Computed values

(100)-oriented MgCs$_{2}$Br$_{4}$ surface (I4/mmm), 13.4 Å thick film by HSE06 → surface energy 0.14 J/m2